## Sn2NiCuAg4 (#6)
PET-OMat-S (machine-learned potential) results
shear modulus (Hill average): 20.92 GPa
Young's modulus (Hill average): 57.72 GPa
Poisson's ratio (Hill average): 0.380
longitudinal speed of sound in a polycrystal: 3.401 km/s
transverse speed of sound in a polycrystal: 1.498 km/s
elastic Debye temperature: 193.5 K

## Al5GaSbAs5 (#25)
LDA results
electron effective mass: 0.14 m_e

## Mn2Pt3Co4 (#12), biaxial ε_∥ = -3.6%, (001) plane
PBEsol results
magnetic moment: 1.22 μB/atom

## NaGaCr2O8 (C2/m)
AK13 results
electron effective mass: 2.85 m_e

## Sn4CSi3 (#38), biaxial ε_∥ = -1%, (001) plane
HSE06 results
density of states within about 0.2 eV of the Fermi level: 0.037 states/eV per atom

## CoPd4 (I4/m), spins alternating (101) planes
PBEsol results
volume: 13.9 Å³/atom

## AgSn (R-3m)
r²SCAN results
formation energy: 0.13 eV/atom

## Tl2SbBi (#115)
PET-OMAD-S (machine-learned potential) results
shear modulus (Hill average): 11.97 GPa
Young's modulus (Hill average): 32.08 GPa
elastic constant C11: 52.97 GPa
elastic constant C12: 18.73 GPa
elastic constant C13: 28.75 GPa
elastic constant C33: 42.81 GPa

## zinc metastannate (ZnSnO3) (#155)
PBEsol results
remark: without LO-TO splitting
highest zone-center phonon: 642 cm-1

## Ca2TaCo4Si3 (P-4m2), on the lattice of Ca2TaIr4Si3
SevenNet-0 (machine-learned potential) results
bulk modulus: 58 GPa

## MgCdSSe (R3m), on the lattice of MgZnSSe
r²SCAN+SOC results
electron effective mass: 0.20 m_e

## Hg4CdMgS6 (#8), -1.6% axial strain in the [100] direction
PET-OMat-S (machine-learned potential) results
energy relative to the unstrained cell: 0.955 meV/atom
uniaxial stress, positive in tension: -0.721 GPa

## Al2SeSCl2 (#6)
rev-vdW-DF2 results
shear modulus (Hill average): 13.97 GPa
Young's modulus (Hill average): 35.48 GPa
median energy of the optical transitions: 7.113 eV
Poisson's ratio (Hill average): 0.270

## IrFe4Ti5 (#123)
PBEsol results
bulk modulus: 214 GPa

## Al2AgNi6 (#69)
HSE12s results
density of states within about 0.2 eV of the Fermi level: 0.445 states/eV per atom

## PdNi2AuIn2 (Cmmm)
LAK results
remark: doubtful: it includes the strain energy of another functional's geometry
formation energy: -0.06 eV/atom

## tin disulfide (SnS2) (#166), external pressure of 4 GPa
RS-DDH results
remark: doubtful: the k-mesh, or the interpolation on it, may be too coarse
calculated smallest direct gap: 2.604 eV
lab value: SnS2 (CdI2 type, P-3m1) at ambient pressure: smallest direct gap = 2.88 eV (single crystal, forbidden direct transitions, optical absorption)

## BaRu2SiP (I4mm), -2% uniaxial strain along [001]
OFR2 results
volume: 19.4 Å³/atom

## Fe5CoAl2 (Pbam), on the lattice of Fe5CoGa2
PBEsol results
spin polarisation near the Fermi level: -45.25 %
largest spin moment on one atom: 2.368 μB

## Al5Cu3Pt2 (#123)
PBEsol results
volume: 13.6 Å³/atom

## TiSn3S7Se (R3m), +2% uniaxial strain along [0001]
LAK results
electron effective mass: 0.62 m_e

## ZnTa3N (#63)
LDA results
density of states within about 0.2 eV of the Fermi level: 0.397 states/eV per atom

## Ti2CaBaO6 (#38), biaxial ε_∥ = -1.5%, (010) plane
r²SCAN results
volume: 12.0 Å³/atom

## Co2MoTi3Si2Ge (#38)
HSE12 results
calculated band gap: 0.00 eV